Formula & Symmetry & Case & Theory & Remark & Result \\
\hline
cubic Mo & Im$\bar{3}$m & freestanding 4.01-nm-thick (110)-oriented thin film, 18 ML, T = 300 K, I ∥ [1$\bar{1}$$\bar{1}$] & PBEsol on rescaled r²SCAN geometries & not checked against measurements & ballistic conductance per width (Fermi level shifted by -0.2 eV) 62.5 G₀/nm; ballistic conductance per width (Fermi level shifted by -0.1 eV) 64.0 G₀/nm; ballistic conductance per width (Fermi level shifted by +0.1 eV) 70.8 G₀/nm; ballistic conductance per width (Fermi level shifted by +0.2 eV) 77.1 G₀/nm \\
cubic NiSi$_{2}$ & Fm$\bar{3}$m & freestanding 1.24-nm-thick (111)-oriented thin film, 12 atomic planes, both sides ending in Si 0.78 Å above the adjacent Ni plane as cut, ordered Cl overlayer adsorbed on the upper side at 8 atoms nm⁻², current in the [10$\bar{1}$] direction at 300 K & PBEsol on rescaled r²SCAN geometries & not checked against measurements & ballistic conductance per width 7.11 G₀/nm; ballistic conductance per cross-sectional area 0.442 ×10¹⁵ S/m²; ratio to the bulk's ballistic conductance per area 0.757; ratio to the bulk's conductivity (at the same constant relaxation time) 0.670; ratio to the clean film's ballistic conductance (along the same crystal direction) 0.847 \\
cubic ScAl$_{3}$ & Pm$\bar{3}$m & freestanding 1.89-nm-thick (111)-oriented thin film, 8 ML, T = 300 K, I ∥ [1$\bar{2}$1] & DFT (r2SCAN) & not checked against measurements & ballistic conductance per width 9.22 G₀/nm; ballistic conductance per cross-sectional area 0.378 ×10¹⁵ S/m²; ratio to the bulk's ballistic conductance per area 0.673; ratio to the bulk's conductivity (at the same constant relaxation time) 0.378 \\
cubic Ir & Fm$\bar{3}$m & freestanding 1.11-nm-thick (111)-oriented thin film, 5 layers of atoms, upper face decorated with ordered hydrogen adatoms (7.8 nm⁻²), J ∥ [10$\bar{1}$], T = 300 K & DFT (r2SCAN) & not checked against measurements & ballistic conductance per width (Fermi level shifted by -0.2 eV) 21.6 G₀/nm; ballistic conductance per width (Fermi level shifted by -0.1 eV) 21.5 G₀/nm; ballistic conductance per width (Fermi level shifted by +0.1 eV) 20.5 G₀/nm; ballistic conductance per width (Fermi level shifted by +0.2 eV) 19.8 G₀/nm \\